According to r2SCAN+SOC, La2Pt6PdB in R-3m has a DOS near E_F (about ±0.4 eV) of 0.525 states/eV per atom.

At the HSE06 level, the (001) facet of indium selenide (In2Se) in Cmcm (15.0 Å thin film) shows a calculated VBM–CBM gap of 0.00 eV.

According to optB88-vdW, a neutral vacant tellurium site (Va_Te) (next to 2 Cd, 2 Pb and 2 Sn) in lead cadmium tin telluride (Pb3CdSn2Te6) in Pm (cell size N_atoms = 24) has a DOS near E_F (about ±0.4 eV) of 0.197 states/eV per atom.

At the HSE06 level, a neutral vacant zirconium site (Va_Zr) in Zr-Zn-Ga compound Zr4ZnGa in P4/mcc (24-atom supercell, referenced to the pure elements) (remark: doubtful: it includes the strain energy of another functional's geometry) shows an energy of formation of 3.23 eV.

According to PBEsol, the (11-20) facet of potassium zirconium telluride (KZrTe2) in R3m (4.1 Å thin film) (remark: doubtful: the cell's symmetry or starting geometry may have kept it from a lower structure) has a DOS near E_F (about ±0.2 eV) of 0.933 states/eV per atom.

When bulk ZnTe (F-43m) is measured, the band gap is 2.3 eV (300 K). According to r2SCAN+D3(BJ), a nanosheet of zinc telluride (ZnTe) in R-3m (1 layer thick) has a calculated E_g^dir of 1.410 eV.

According to PBEsol, Cr2Rh5 in C2/c has a compression modulus of 290 GPa.

According to HSE06+D3(BJ), a neutral antimony-on-sulfur antisite defect (Sb_S) in Sb4Te2S in R-3m (cell size N_atoms = 28) has a calculated E_LUMO − E_HOMO of 0.000 eV.

According to r²SCAN, neutral carbon in an interstitial position (C_i) in Zr-Ir-Rh-Al compound Zr3Ir2RhAl3 in P31m (27-atom supercell, referenced to the pure elements) has an energy of formation of 0.90 eV.

According to r²SCAN, substitutional scandium on the tantalum site (Sc_Ta) in barium lanthanum tantalum oxide (Ba2LaTaO6) in R-3 (substituted fraction x = 1/4) has a total spin magnetic moment of the cell of 2 μ_B and a largest local spin magnetic moment μ_spin of 0.278 μ_B.

At the LDA level, a nanosheet of ordered GaSe0.75S0.25 in Cm (2-layer slab) shows a m_h* (harmonic average over directions) of 2.504 mₑ.

According to rVV10, NbW3Se5Te3 in P3m1 has a DOS near E_F (about ±0.4 eV) of 0.275 states/eV per atom.

At the WC level, the (10-10) facet of Y-Pd-Zn compound YPdZn in P-62m (18.7 Å thin film) shows a WF of 2.69 eV.

According to HSE06, the (110) surface of Fe4Co3PtNi2 in P4mm (4.0 Å film) (remark: doubtful) has a magnetic moment per atom of 2.06 μB/atom.

According to PBEsol, the (110) facet of cadmium mercury telluride (CdHg2Te3) in F222 (7.5 Å thin film) has a surface formation energy of 0.20 J/m2.

According to rev-vdW-DF2, Al2SnBr6 in R3 has a mean atomic volume of 32.8 Å³/atom.

According to r²SCAN, NbSnS3Se in Ima2 has a crystal density of 4.388 g cm⁻³, a nearest-neighbor distance averaged over all atoms of 2.469 Å, a unit-cell parameter a of 7.620 Å, a b-axis lattice constant of 10.79 Å, a length of lattice vector c of 7.118 Å and an average distance from Nb to its 6 nearest neighbors of 2.517 Å.

According to PBEsol, the La-Y-Zn-In compound LaYZn2In2 in P-3m1 has a C33 of 82.63 GPa, a C44 of 51.52 GPa, a Poisson's ratio (Voigt–Reuss–Hill average) of 0.228, a longitudinal sound velocity v_l (polycrystalline) of 4.266 km/s, a shear sound speed (polycrystalline) of 2.531 km/s and a Θ_D (elastic) of 291.8 K.

At the LDA level, the (11-20) surface of Ta2CN in P3m1 (9.7 Å film) shows a WF of 4.09 eV.

At the HSE12s level, Cs2TeO2F4 in C2/m shows a calculated VBM–CBM gap of 5.66 eV.

According to PET-MAD-S 1.6 (machine-learned potential), Ti4GaC2Se in P-6m2 (remark: without LO-TO splitting) has a maximum zone-center phonon frequency (no LO-TO splitting) of 594 cm-1.

At the rVV10 level, ZrRhAs in Pnma (remark: doubtful) shows a DOS near E_F (about ±0.4 eV) of 0.315 states/eV per atom.

According to PBEsol, substitutional sodium on the zirconium site (Na_Zr) (14-fold site) in Zr-Ga compound Zr5Ga4 in P63/mcm (substituted fraction x = 1/20) has a DOS near E_F (about ±0.4 eV) of 0.853 states/eV per atom.

According to r²SCAN, Y4SiPSe2 in P2/m has an E_form of -1.82 eV/atom.